monoclinic AuNaS2 (C2/m) was studied in r²SCAN, where its electron effective mass equals 0.29 mₑ.
Within HISS, Ti3Sn (Pm-3m) (+1.12% shear strain between [110] and [001]) is found to have a mean density of states in a window of roughly ±0.2 eV centred on EF of 0.803 states/eV per atom, a strain energy Es of 0.634 meV/atom and a shearing stress of 1.158 GPa.
Within r2SCAN+D4, C6H6In2I2Se4 (P-1) (at 1 GPa) is found to have a calculated min. direct gap of 2.641 eV.
orthorhombic Cd3MgSe3Te (Pmm2) (biaxial ε∥ = -1%, (001) plane) was studied in HSE, where its mean density of states in a window of roughly ±0.2 eV centred on EF equals 0.037 states/eV per atom.
Within TM, orthorhombic Pt3Cr (Pmmn) (remark: not the ground state) is found to have a mean density of states in a window of roughly ±0.2 eV centred on EF of 1.282 states/eV per atom, a spin polarization P close to the Fermi level of 65.29 % and a max. atomic spin moment ms of 2.366 μB. When Pt3Cr (Pm-3m) is measured, the ordered moment is 2.22 μB (for Cr, 300 K, ordered alloy).
Pt2CuZn (Pmmm) was studied in PET-OMAD-S (machine-learned potential), where its Debye temperature (elastic) equals 280.6 K.
Within GGA-PBEsol, orthorhombic Ir3Mn2Cr (Amm2) is found to have a mean atomic volume of 12.4 Å^3/atom.
tetragonal Mn2NpGe2 (I4/mmm) was studied in r²SCAN (remark: not the ground state; doubtful), where its mean atomic volume equals 18.9 Å^3/atom.